Calculated properties

Task: estimate the r²SCAN result for substitutional Ru on the Ni sublattice at the Σ5 (210)/[001] STGB in fluorite NiSi2 (most open Ni substitutional site, solute coverage 1/1.30 nm⁻²) (remark: not checked against measurements).
Answer: segregation energy relative to a substitutional site in bulk NiSi2 (negative = favorable segregation) -0.33 eV